Calculated properties

Q: What does the study of a defect (r2SCAN, along one configuration coordinate) give for Cu on Ga's site in Ag2Ga2SeS3 (space group C2)?
A: The width of the defect's emission band at half its height, at 300 K is 0.20 eV.